Simulation summary

Li3Mn3Sn2 (Cmmm), pair: Li Mn by PET-OMATPES, in a cluster expansion on structures that the potential relaxed and DFT didn't → chemical ordering energy from a cluster expansion fitted to a machine-learning potential 15 meV/atom